Simulation summary

C1 Fe2 Ge1 La1 (Cmcm, #63) / r²SCAN / lowest optical phonon frequency at Γ: 103 cm^-1 / highest zone-centre vibrational wavenumber excluding the longitudinal-optical (LO) shift: 690 cm^-1
Ca3 N1 O1 Pm3 Tl2 (R3m, #160) / r²SCAN+rVV10 / lowest optical phonon frequency at Γ: -38 cm^-1 / highest zone-centre vibrational wavenumber excluding the longitudinal-optical (LO) shift: 412 cm^-1
titanium manganese silicide Ti₂Mn₃Si (P6₃/mmc, #194) / r²SCAN / lowest optical phonon frequency at Γ: 136 cm^-1 / highest zone-centre vibrational wavenumber excluding the longitudinal-optical (LO) shift: 452 cm^-1
KTiTe2 (R-3m) / r²SCAN / lowest optical phonon frequency at Γ: 92 cm^-1 / highest zone-centre vibrational wavenumber excluding the longitudinal-optical (LO) shift: 238 cm^-1